Simulation summary

## ferroelectric LiTaO3 [R3c], +2.4% biaxial strain in the (0001) plane, other dimensions held
SevenNet-l3i5+D3(BJ) (machine-learned potential) results
lowest ω_opt(Γ) (< 0 if imaginary): 126.1 cm-1

## tetragonal rutile tin dioxide
PET-OMat-S (machine-learned potential) results
lowest ω_opt(Γ) (< 0 if imaginary): -60.22 cm-1